{"compound": "unsupported (111) nanosheet comprising 10 cationic layers of orthorhombic Pca21-HfO2", "system": "c as polar axis, F⁻ bound to the positive polar surface and F on O sites of the negative one, areal density 1 per 45 Å² each", "method": "r²SCAN+rVV10", "remark": "not checked against measurements", "effective coordination number in cation layer 7, counted from the positively polarized surface": 6.8, "effective coordination number in cation layer 8, counted from the positively polarized surface": 6.8, "effective coordination number in cation layer 9, counted from the positively polarized surface": 6.8, "effective coordination number in cation layer 10, counted from the positively polarized surface": 5.9}